Formula, Symmetry, Theory, Result
CrB-type HfPt, -, r2SCAN, partial DOS of Hf 5d states at E_F per eV and Hf atom 0.48; partial DOS of Pt 5d states at E_F per eV and Pt atom 0.095
Ag2CaS4Ti, I-42m, r2SCAN, EFG V_zz (Ti) 0.63 ×10²¹ V/m²; EFG asymmetry parameter η at the Ti site 0.00; magnitude of the Ti quadrupole coupling constant 3.79 MHz; highest zero-field quadrupole resonance frequency of the Ti nuclei 0.812 MHz; EFG V_zz (S) -3.29 ×10²¹ V/m²; EFG asymmetry parameter η at the S site 0.92